Calculations on Cr on Al's site in rhombohedral LaAlO3 (R-3c) (net spin 1 μB at charge +2 and 2 μB at charge +1) with DD-r2SCAN yield a (2+/1+) level relative to the valence band maximum of 0.58 eV and a (2+/1+) level's depth below the conduction band minimum of 5.67 eV.
Calculations on Cr on B's site in BN (F-43m) (net spin 3 μB at charge 0 and 4 μB at charge -1) with DFT-HSE06 yield a (0/1-) level relative to the valence band maximum of 4.29 eV and a (0/1-) level's depth below the conduction band minimum of 1.50 eV.
With r2SCAN+rVV10 with HSE06 band edges, we obtain for Gd on Mg's site in Mg3CdTe4 (P-43m) (an ordered alloy) (remark: the carriers may be the host's own; spin-orbit coupling matters here, and is left out; the host's gap may be too narrow; this method missed its lab check; 4f levels left out) a (1+/1-) level relative to the valence band maximum of 2.50 eV and a (1+/1-) level's depth below the conduction band minimum of 0.25 eV.
With DD-RSH-CAM, we obtain for a Ru substitutional on Al in Al<sub>7</sub>BN<sub>8</sub> (Cm) (ordered-alloy cell, site 4b, N coordination number 4, mean interatomic distance to these N atoms 1.90 Å) (remark: less sure for a partly filled d or f shell; a charge may not be stable; the carriers may be the host's own) a (3-/4-) level relative to the valence band maximum of 5.83 eV and a (3-/4-) level's depth below the conduction band minimum of 0.06 eV.